DFT results

NbW (space group Cmmm), (100) surface, 8.0 Å film by PET-MAD-S 1.6 (machine-learned potential) → surface energy 3.3 J/m²
wurtzite ZnS(11-20) slab, slab thickness = 3.8 Å by GGA-PBE → electron affinity 2.9 eV; vs observed: ZnS (cubic, F-43m): electron affinity 3.9 eV (298 K)
TaS2 (space group R-3m), nanosheet, layer count 1 by PBE+D3(BJ) → mean distance to the nearest neighbour 2.472 Å, height between the outermost atoms 3.087 Å, lattice constant a 3.345 Å
In3P2As (space group I-4m2) by r²SCAN → shear modulus (Hill average) 32.40 GPa, Young's modulus (Hill average) 83.29 GPa, elastic constant C11 115.2 GPa, elastic constant C12 28.34 GPa, elastic constant C13 50.59 GPa, elastic constant C33 92.80 GPa
LaYO3(010) slab (space group P21/m), slab thickness = 3.8 Å by WC → ionization energy 4.5 eV
ordered Mg0.5Zn0.5O(11-20) slab (space group R-3m), slab thickness = 8.9 Å by TPSS → electron affinity 3.3 eV
ordered In0.8Ga0.2P(100) slab (space group Imm2), slab thickness = 6.1 Å by HSE06@PBE → calculated band gap 1.1 eV; vs observed: bulk In0.8Ga0.2P (alloy, F-43m): band gap 1.54 eV (single crystal, 300 K, direct, absorption)
LiCrTiO4 (space group Imma), neutral Li(Cr) center, supercell size: 28 atoms, reference: pure elements by GGA-PBEsol → formation energy 0.8 eV
ordered GeS0.5Te0.5(010) slab (space group Cm), slab thickness = 8.0 Å by LDA (remark: doubtful: it includes the strain energy of another functional's geometry) → surface energy 0.4 J/m²
γ-CuI (space group F-43m), (110) surface, 19.0 Å film by GGA-PBE (remark: doubtful: it includes the strain energy of another functional's geometry) → surface energy 0.1 J/m²
beta-HGaO2, Ge(Ga) center, substitution level 1/8 by SevenNet-l3i5 (machine-learned potential) → substitution energy 1.8 eV
cubic Laves phase HfFe2, Mn(Fe) center, substitution level 1/16 by GGA-PBE → density of states within about 0.4 eV of the Fermi level 0.773 states/eV per atom, spin polarisation near the Fermi level 0.07 %, net spin moment of the cell 26.04 μB, largest spin moment on one atom 1.974 μB
CdSnO3, (0001) film, about 15 Å thick (on the ordered crystal's own axes) by WC → electron affinity 4.9 eV
galena (PbS), Br(S) center, substitution level 1/16 by PET-OMAD-S (machine-learned potential) → substitution energy -0.1 eV
corundum-type V2O3, neutral interstitial vanadium, simulation box of 40 atoms by r²SCAN → density of states within about 0.4 eV of the Fermi level 0.540 states/eV per atom, spin polarisation near the Fermi level -8.59 %, net spin moment of the cell 0.800 μB, largest spin moment on one atom 1.436 μB
CoNiB2(010) slab (space group Amm2), slab thickness = 8.6 Å by PET-OMat-S (machine-learned potential) → surface energy 2.7 J/m²
corundum-type In2O3 (space group R-3c), (0001) surface, 4.9 Å film by r²SCAN → ionization energy 5.7 eV; vs observed: In2O3 (Ia-3): ionisation energy 8.15 eV
α-Pt2Si(101) slab, slab thickness = 16.4 Å by GGA-PBEsol → mean distance to the nearest neighbour 2.421 Å, distance between the film's outermost nuclei 14.24 Å, shortest distance between two atoms 2.362 Å
Si2CGe (space group Pmn21) by GFN1-xTB (tight binding) → density of states within about 0.4 eV of the Fermi level 0.107 states/eV per atom
alpha-Rh2O3(0001) slab, slab thickness = 9.4 Å by RPBE (remark: doubtful: it includes the strain energy of another functional's geometry) → surface energy 0.9 J/m²
Pb3C2Ge (space group P3m1) by LDA → density of states within about 0.2 eV of the Fermi level 0.241 states/eV per atom
MgZrN2(11-20) slab (space group R-3m), slab thickness = 8.0 Å by PET-OMat-S (machine-learned potential) → surface energy 2.4 J/m²
D03 Fe3Ga(110) slab, slab thickness = 4.0 Å by GGA-PBE (remark: doubtful: it includes the strain energy of another functional's geometry) → surface energy 1.7 J/m²
alpha-CsHF2(100) slab, slab thickness = 15.3 Å by HSE06@PBE → calculated smallest direct gap 8.422 eV
Al4P2AsSb(11-20) slab (space group R3m), slab thickness = 6.0 Å by HSEsol (remark: doubtful: the step to a band edge, which was taken from another method's bands, may not hold here) → electron affinity 5.0 eV
ordered Ba0.5Sr0.5O, (11-20)-oriented film, roughly 8 Å in thickness, a {110} face of the cubic parent, outermost barium substituted with lead by r²SCAN → electron affinity 1.0 eV
ordered PbS0.75Se0.25 (space group R-3m) by PET-MAD-S 1.6 (machine-learned potential) → volume 27 Å³ per atom
Hg4S2SeTe (space group Cm) by GGA-PBEsol → formation energy -0.1 eV per atom
Pt3Te2Se4, nanosheet by HSE → electron affinity 4.1 eV
GeSiN2O(100) slab (space group P21), slab thickness = 19.2 Å by LDA (remark: doubtful: it includes the strain energy of another functional's geometry) → surface energy 1.9 J/m²
InGa5Te6 (space group Cm) by LDA → hole mass (harmonic mean over directions) 0.223 m_e
SrAl2Si2 (space group P-3m1), neutral Al(i) center, simulation box of 30 atoms by r²SCAN (remark: doubtful) → density of states within about 0.4 eV of the Fermi level 0.171 states/eV per atom